Simulation summary

At the PET-OMat-S (machine-learned potential) level, Rh2MoMg (P4/mmm) shows a formation energy of -0.33 eV per atom.